Computed values

TM predicts that the HfAuAg (100) surface in P4/nmm (6.9 Å thick layer) has a N(E) within ~0.2 eV of E_F of 0.688 states/eV per atom.
HISS predicts that the (11-20) surface of Hf4GeC2Bi in P-6m2 (5.0 Å film) has a N(E) within ~0.2 eV of E_F of 0.435 states/eV per atom.
r2SCAN+D4 gives the In2GaTe2Se (100) surface in I4mm (4.2 Å thick layer) a N(E) within ~0.2 eV of E_F of 0.440 states/eV per atom.
DFT (r2SCAN) predicts that PuOBr in P4/nmm (remark: doubtful) has a N(E) within ~0.2 eV of E_F of 0.723 states/eV per atom and an electron spin polarization in an energy window around E_F of 100 %.
DFT (PBEsol) predicts that VWPd4 in P4/mmm has a N(E) within ~0.2 eV of E_F of 0.852 states/eV per atom, a G_VRH of 93.42 GPa, an E_Hill of 246.3 GPa, a C11 of 400.6 GPa, a C12 of 99.74 GPa and a C13 of 178.1 GPa.
optB88-vdW predicts that a thin (010)-oriented layer of Hf3Pd2NiGaAl2 (t_film ≈ 12 Å, surface ∥ parent {10-10}_hex) has a N(E) within ~0.2 eV of E_F of 0.625 states/eV per atom.
rVV10 gives a nanosheet of TiSnS3Se in Cm (1L) a N(E) within ~0.2 eV of E_F of 0.210 states/eV per atom.
DFT (PBEsol) gives the V2PtSi2 (100) surface in P4/mbm (12.4 Å thick layer) a N(E) within ~0.2 eV of E_F of 0.874 states/eV per atom, an electron spin polarization in an energy window around E_F of 1.02 % and a largest local magnetic moment (spin contribution) of 1.411 Bohr magnetons.
optB88-vdW predicts that the MgScCu2 (110) surface in Fm-3m (4.5 Å thick layer) has a N(E) within ~0.2 eV of E_F of 0.989 states/eV per atom.
PBEsol+SOC gives the (100) surface of UBC in Cmcm (7.2 Å film) a N(E) within ~0.2 eV of E_F of 1.694 states/eV per atom.
DFT (PBEsol) predicts that the ScPd4Au5 (001) surface in P-1 (18.2 Å thick layer) has a N(E) within ~0.2 eV of E_F of 0.346 states/eV per atom.
DFT (r2SCAN) gives a thin (100)-oriented layer of ScAgGa (thickness ≈ 9 Å, indexed as {11-20} in the underlying hexagonal cell, Mg substituted for the outermost Ag) a N(E) within ~0.2 eV of E_F of 0.789 states/eV per atom.
r2SCAN+SOC gives ZrTiAs in I4/mmm a N(E) within ~0.2 eV of E_F of 0.496 states/eV per atom.
PBEsol+U gives the gadolinium monosilicide (010) surface in Pnma (7.7 Å thick layer) a N(E) within ~0.2 eV of E_F of 0.548 states/eV per atom, an electron spin polarization in an energy window around E_F of 18.32 % and a largest local magnetic moment (spin contribution) of 7.022 Bohr magnetons.
r2SCAN+SOC gives the MoRhPt (110) surface in I4mm (3.9 Å thick layer) a N(E) within ~0.2 eV of E_F of 1.071 states/eV per atom.
DFT (r2SCAN) predicts that Ir3PtGa4 in P4/mmm has a N(E) within ~0.2 eV of E_F of 0.211 states/eV per atom.
DFT (r2SCAN) predicts that the Co4Pt3Pd2Ni (110) surface in P4/mmm (3.8 Å thick layer) has a N(E) within ~0.2 eV of E_F of 0.948 states/eV per atom, an electron spin polarization in an energy window around E_F of -68.27 % and a largest local magnetic moment (spin contribution) of 2.267 Bohr magnetons.
hybrid DFT (HSE06) gives Pt2PdGe4 in R-3m a N(E) within ~0.2 eV of E_F of 0.283 states/eV per atom.
WC predicts that LaAu2ZnAl2 in P-3m1 has a N(E) within ~0.2 eV of E_F of 0.519 states/eV per atom.
DFT (r2SCAN) gives the LaIrAl3 (100) surface in I4mm (4.3 Å thick layer) a N(E) within ~0.2 eV of E_F of 0.573 states/eV per atom.
DFT (PBEsol) gives a thin (11-20)-oriented layer of RbPdF6 (roughly 8 angstroms thick, using the ordered phase's crystallographic axes) (remark: doubtful: the average over energy may be far from the value at the Fermi level itself, and can even change the other way) a N(E) within ~0.2 eV of E_F of 1.600 states/eV per atom.
hybrid DFT (HSE06) gives the Ag4Al3 (11-20) surface in R3m (7.3 Å thick layer) (remark: doubtful) a N(E) within ~0.2 eV of E_F of 0.301 states/eV per atom.
DFT (LDA) gives a thin (110)-oriented layer of Zr2NbAg (roughly 7 angstroms thick) a N(E) within ~0.2 eV of E_F of 1.385 states/eV per atom.
DFT (r2SCAN) predicts that the Zr3NO (0001) surface in R-3 (5.2 Å thick layer) has a N(E) within ~0.2 eV of E_F of 0.740 states/eV per atom.
DFT (PBEsol) gives IrRh2Pt in R-3m a N(E) within ~0.2 eV of E_F of 1.276 states/eV per atom and a mean carrier speed at the Fermi energy of 4.668 10⁵ m/s.
MS0 predicts that a thin (110)-oriented layer of Ca3Ga4Si2 (roughly 8 angstroms thick, using the ordered phase's crystallographic axes) has a N(E) within ~0.2 eV of E_F of 0.469 states/eV per atom.
optB86b-vdW+SOC gives the (001) surface of CmAs in Fm-3m (5.8 Å film) a N(E) within ~0.2 eV of E_F of 0.228 states/eV per atom, a largest local magnetic moment (spin contribution) of 6.460 Bohr magnetons and a maximum absolute m_orb over all atomic sites of 0.119 Bohr magnetons.
hybrid DFT (HSE06) gives the (10-10) surface of RuCoCu in P-3m1 (6.7 Å film) (remark: doubtful: the run may have ended in a false, metastable or unconverged electronic or spin state) a N(E) within ~0.2 eV of E_F of 0.381 states/eV per atom and an electron spin polarization in an energy window around E_F of -13.55 %.
r2SCAN+SOC predicts that the (010) surface of ScTa2Ru in Immm (9.0 Å film) has a N(E) within ~0.2 eV of E_F of 0.841 states/eV per atom.
BEEF-vdW predicts that the La3Cu (100) surface in Pnma (10.5 Å thick layer) has a N(E) within ~0.2 eV of E_F of 1.482 states/eV per atom.
DFT (PBEsol) predicts that TaRh2Zn in I4/mmm has a N(E) within ~0.2 eV of E_F of 0.317 states/eV per atom, a mean carrier speed at the Fermi energy of 6.393 10⁵ m/s, a G_VRH of 90.59 GPa, an E_Hill of 241.7 GPa, a C11 of 309.4 GPa and a C12 of 190.6 GPa.
DFT (PBEsol) predicts that the SrLa2 (10-11) surface in P-3m1 (9.3 Å thick layer) has a N(E) within ~0.2 eV of E_F of 1.743 states/eV per atom.